First-principles data

Calculations on the H–vacancy complex (H_i–V_Si) in 3C-SiC (3C polytype, charge -1, spin 1, about C3v symmetry, nucleus: C with 3 Si at 1.83 Å, with the most spin, mean of 3 alike) with DD-PBE0 on HSE06 geometries yield an isotropic ¹³C hyperfine coupling a of 56.5 MHz, an axial ¹³C hyperfine coupling b (A∥ = a + 2b) of 22.6 MHz and a net spin on the atom (in its Voronoi cell) of 0.507 electrons.
With PBEsol on HSE06 geometries, we obtain for the vacancy–vacancy complex (V_C–V_C) in diamond (C) (charge +1, spin 1/2, about Cs symmetry, nucleus: C with 4 C at 1.54 to 1.56 Å, 2.43 Å from the atom with the most spin, mean of 2 alike, the higher in isotropic coupling's size of 2 such) (remark: may be spin-contaminated) an isotropic ¹³C hyperfine coupling a of 14.0 MHz, an axial ¹³C hyperfine coupling b (A∥ = a + 2b) of 2.13 MHz and a net spin on the atom (in its Voronoi cell) of 0.017 electrons.